compound, case, functional, remark, result
"bare θ-TaN(0001), ending in Ta", "surface Ta atom (bonded to H and 3 N, and to C and Si of the adsorbate; 0.1 Å above the adsorbate-free surface's top heavy atom) beside reacted SiMe3(NMe2) (split into C4H12NSi (on Ta), CH2 (on Ta) and H (on Ta)), coverage 1.12 per nm²", r²SCAN+rVV10, "the surface is metastable, as it has a lower form; other products may be lower", r(Ta-H) 2.18 Å; length of the shortest tantalum–nitrogen bond 2.25 Å; Ta-N bond length (max) 2.28 Å; bond length between surface Ta and adsorbate C 2.66 Å; bond length between surface Ta and adsorbate Si 2.69 Å
clean Ta(110), "surface Ta atom (bonded to H and 10 Ta, and to Si and I of the adsorbate; 0.2 Å above the adsorbate-free surface's top heavy atom) beside reacted SiH2I2 (split into SiH (on Ta), H (on Ta) and 2 × I (on Ta)), coverage 0.81 per nm²", r²SCAN+rVV10, other products may be lower, r(Ta-H) 2.03 Å; d_min(Ta–Ta) 2.81 Å; length of the longest tantalum–tantalum bond 3.39 Å; bond length between surface Ta and adsorbate Si 2.90 Å; bond length between surface Ta and adsorbate I 3.02 Å